1. gas-phase reaction ScBr3 + H2O → ScBr2(OH) + HBr: CCSD(T)//PBE0-D3(BJ) (remark: not checked against measurements) reaction enthalpy at 298 K 22.9 kJ/mol
2. amorphous InGaZnO4, 24 Zn atoms, defect-free, quenched sample 5: r²SCAN (remark: not checked against measurements; a learned potential made the glass) mean initial-state Zn 1s binding-energy shift (of the 13 bonded to 4 O, relative to the mean of all) 0.04 eV, mean initial-state Zn 1s binding-energy shift (of the 10 bonded to 5 O, relative to the mean of all) -0.03 eV
3. O interstitial in an amorphous In-Ga mixed oxide (In:Ga = 1:1 by moles of metal), at a site where it rests at charge 0 as a peroxide ion, with O bonded to In at 2.24 Å, In at 2.39 Å, In at 2.63 Å, and O bonded to In at 2.13 Å, In at 2.17 Å, Ga at 2.34 Å: HSE06 (relaxed in HSE06) (remark: a learned potential made the glass; not checked against measurements, and a related check on crystals missed; one site in one model; a lower form of another sort isn't counted) transition level below conduction band (0/-1) 0.67 eV, transition level below conduction band (-1/-2) 1.59 eV, transition level above valence band (0/-1) 1.96 eV, transition level above valence band (-1/-2) 1.04 eV
4. aqueous cleavage of the Si-O bond of Si(CH2Cl)(OH)2-OSiH3 (a cluster model of a low-k film or a silane's monolayer) by HF2⁻, 3 added explicit waters, c(etchant) = 1 mol/L, along the associative path: r²SCAN-D4/SMD//B3LYP-D4 (remark: this method missed its lab check) Gibbs energy barrier at 25 °C (largest rise from the reactants or any minimum reached first) 49.1 kJ/mol, log10 of the Eyring rate per bond in s⁻¹ (25 °C, 1 mol/L of etchant) 4.2
5. adsorbate-free Si(100) with p(2×2) dimer buckling, reaction GeCl4 → GeCl3* + Cl*, 1.18 nm² of surface per supercell: r²SCAN+rVV10 length of the new Ge-Si bond in the product 2.37 Å, length of the new Cl-Si bond in the product 2.07 Å
6. aqueous-phase Zr–O bond breaking by the OH⁻ anion in zirconium silicate modeled by the Zr(OH)<sub>3</sub>-OSi(OH)<sub>3</sub> cluster, microsolvated by 3 additional H2O, c(etchant) = 1 mol/L, bond hydrolysis: ωB97M-V/SMD//B3LYP-D4 (remark: this method missed its lab check; includes the metal's uptake of water; the metal may hold too few waters; forms with a further bridge, which can be much lower, were left out) electronic energy of the reactant complex relative to the separated reactants -167.4 kJ/mol, electronic energy of the transition state relative to the separated reactants (Zr-O breaks) -125.7 kJ/mol, electronic energy of the product complex relative to the separated reactants -147.3 kJ/mol
7. an O vacancy holding one H in amorphous In-Ga-Zn oxide (In:Ga:Zn = 4:1:1): HSE06 (remark: a learned potential made the glass; not checked against measurements) standard deviation over sites of the reaction energy per H of filling the vacancy from H2 gas (charge 0 when empty and +1 when filled, Fermi level at the conduction band minimum) 0.21 eV, standard deviation over sites of the reaction energy per H of filling the vacancy from H2 gas (charge +2 when empty and +1 when filled, Fermi level at the conduction band minimum) 0.47 eV
8. CHCHCCH* → CHCCHC* + H* on Ru(10-15): harmonic transition-state theory on rev-vdW-DF2 (remark: this method missed its lab check on barriers) log10 of the forward rate constant in s⁻¹ (200 °C) 10.5, log10 of the forward rate constant in s⁻¹ (300 °C) 11.0, log10 of the forward rate constant in s⁻¹ (400 °C) 11.4, log10 of the backward rate constant in s⁻¹ (300 °C, per site at unit coverages) 8.4
9. zinc-blende Si<sub>0.5</sub>Ge<sub>0.5</sub>, boron-phosphorus pair (B<sub>Ge</sub>–P<sub>Si</sub>), ordered phase of the alloy, minimum-energy defect configuration at each q: r²SCAN (remark: not checked against measurements) isotropic principal value of the elastic dipole (positive if it expands the crystal) (charge 0) -12.2 eV
10. one manganese atom on an unsupported 1T-phase SnS<sub>2</sub> monolayer with one sulfur vacancy on the upper side, deposited from above, final relaxed position, 47 atoms in the periodic sheet: r²SCAN+rVV10 highest filled level relative to the vacuum (on the atom's side) -5.53 eV, lowest empty level relative to the vacuum (on the atom's side) -4.84 eV
11. pristine (0001) facet of β-phase Si<sub>3</sub>N<sub>4</sub>, F atom (bonded to Si of the surface) of reacted HF (split into F (on Si) and H (on N)), adsorption density 0.67 nm⁻²: PBEsol ΔSCF on r²SCAN+rVV10 geometries (remark: not checked against measurements; the surface is metastable, as it has a lower form; other products may be lower) core-level F 1s binding-energy shift (relative to F bonded to H in gaseous HF) -2.69 eV
12. elementary step CCHCHCCHCHCHCO* + * → CHCHCHCCHCHC* + CO* on Rh(211): harmonic transition-state theory on optB88-vdW//rev-vdW-DF2 (remark: the same calculation in rev-vdW-DF2 missed its lab check on barriers) log10 of the forward rate constant in s⁻¹ (200 °C) 10.6, log10 of the forward rate constant in s⁻¹ (300 °C) 11.2, log10 of the forward rate constant in s⁻¹ (400 °C) 11.5, log10 of the backward rate constant in s⁻¹ (300 °C, per site at unit coverages) -0.4
13. oxidative addition Co(CO)<sub>3</sub>(g) + NH<sub>3</sub>(g) → CoH(NH<sub>2</sub>)(CO)<sub>3</sub>(g): PBE0-D3(BJ)//ωB97X-D3(BJ) (remark: the same calculation in ωB97M-V missed its lab check on activation energies) activation enthalpy at 298 K (from separated reactants, doublet path) 90.3 kJ/mol
14. CsCl-type RuAl Σ3 (111)[1-10] symmetric tilt boundary with Co replacing Al, boundary loaded with 1.62 solute atoms per nm²: PBEsol (remark: not checked against measurements) segregation energy from the same sort of site in bulk RuAl (negative if bound) (most stable site) -0.24 eV
15. thermal ALD of IrAl on Al/Ir-terminated IrAl(110) from Ir(Me-amd)(CO)2, then AlCl3, then H2, doses: 10 Pa for 2 s then 100 Pa for 10 s then 100 Pa for 10 s, with 5 s purges, Me-amd: N,N'-dimethylacetamidinate: a mean-field microkinetic model on rev-vdW-DF2 (worse than guessing on published processes) (remark: this model missed its lab check; growth from the precursor alone may be false; the precursor already loosens a ligand as it lands; the model has no sink for the precursor's carbon, so any that stays limits growth; by-products leave only because the model's crowding weakens their binding; unlimited, CVD-like growth from an endless supply of gas, off the film's composition, with solid C favoured) net Al growth per cycle (200 °C) 0.00 atoms/nm², net Ir growth per cycle (200 °C) 18 atoms/nm², net Al growth per cycle (300 °C) 1.6 atoms/nm², net Ir growth per cycle (300 °C) 970 atoms/nm², net Al growth per cycle (400 °C) 0.41 atoms/nm², net Ir growth per cycle (400 °C) 3200 atoms/nm²
16. the aqueous cleavage of the Si-N bond of Si(NH2)2F-NHSiH3 (a cluster model of silicon nitride) by H3PO4, 3 further explicit waters, etchant at 1 mol/L, associative path: ωB97M-V/C-PCM//B3LYP-D4 (remark: this method missed its lab check) Gibbs energy of the reactant complex relative to the separated reactants (25 °C) 11.1 kJ/mol, Gibbs energy of the first transition state relative to the separated reactants (Si-O forms, 25 °C) 16.2 kJ/mol, Gibbs energy of the first intermediate relative to the separated reactants (adduct, 25 °C) -33.1 kJ/mol, Gibbs energy of the second transition state relative to the separated reactants (2 H transfers, 25 °C) -11.6 kJ/mol, Gibbs energy of the second intermediate relative to the separated reactants (adduct, 25 °C) -48.5 kJ/mol, Gibbs energy of the third transition state relative to the separated reactants (Si-O forms, 25 °C) -16.6 kJ/mol
17. m-hafnium oxide, arsenic incorporated on the hafnium sublattice, charge -2, spin 1/2, about C1 symmetry, nucleus: O with 2 Hf at 1.96 to 1.97 Å, 2.6 Å from the atom with the most spin: HSE06 (remark: this charge is never the stable one) isotropic ¹⁷O hyperfine coupling a -31.5 MHz, axial ¹⁷O hyperfine coupling b (A∥ = a + 2b) -5.00 MHz, quadrupole coupling eQVzz/h of ¹⁷O 0.97 MHz, field-gradient asymmetry η 0.62, net spin on the atom (in its Voronoi cell) 0.042 electrons, net s spin on the atom (in its PAW sphere) 0.004 electrons
18. aqueous conversion of [HfCl4(H2O)2] (octahedral, singlet) to [HfCl4(H2O)3] (pentagonal bipyramidal, singlet), water gained or lost referenced to the liquid: LC-ωPBE-D3(BJ)/SMD//B3LYP-D4 with no outer waters (remark: not checked against measurements) standard Gibbs energy change at 25 °C 18.3 kJ/mol
19. B adatom on a freestanding h-BN monolayer: dielectric-dependent range-separated hybrid r²SCAN (remark: such values missed their lab check) transition level above valence band (+1/0) 3.15 eV, transition level relative to the vacuum level (+1/0) -4.70 eV, transition level above valence band (0/-1) 5.71 eV, transition level relative to the vacuum level (0/-1) -2.14 eV
20. gas-phase negative ion formation via e⁻ + MoOClBr → MoOCl⁻ + Br: CCSD(T)//ωB97X-D3(BJ) (remark: not checked against measurements; some of this molecule's thresholds have a large triples correction; a ground state's spin is unsure) thermochemical threshold energy at 0 K 2.23 eV
21. the gas-phase dissociative ionization e⁻ + Si(NEt2)(OMe)2 → Si(NEt2)(OMe) + OCH3⁺ (rearranged) + 2 e⁻: PBE0-D3(BJ)//ωB97X-D3(BJ) (remark: not checked against measurements) thermochemical threshold energy at 0 K 10.07 eV
22. third transition state in the aqueous cleavage of the Ge-O bond of Ge(OH)3-OSiH3 (a cluster model of SiGe's oxide) by acid hydrolysis with H3O⁺, 3 further explicit waters, etchant at 1 mol/L, associative path; at this point: Ge-O breaks and H transfer: B3LYP-D4/C-PCM Ge-O distance (bond to the leaving group) 2.524 Å, magnitude of the imaginary frequency 454 cm-1
23. TiN(111), with a full layer of O in the places of the next N, and H on one O in three, etch step *Ti + *OH + HBr(g) → *Ti-Br + H2O(g) (HBr turning OH into H2O), periodic surface cell, 0.93 nm² in area: RPBE//r²SCAN+rVV10 (remark: not checked against measurements) reaction energy (from the separated reactants to the separated products) 0.18 eV
24. gas-phase insertion reaction of SiH<sub>2</sub> with SiH<sub>2</sub>(CH<sub>3</sub>)<sub>2</sub> giving CH<sub>3</sub>SiH(CH<sub>3</sub>)SiH<sub>3</sub>: ωB97X-D3(BJ) Si-H distance (reacting bond in the first reactant) 1.49 Å, Si-H Mayer bond order (reacting bond in the first reactant) 0.95, Hirshfeld charge on the Si in the first reactant 0.34 e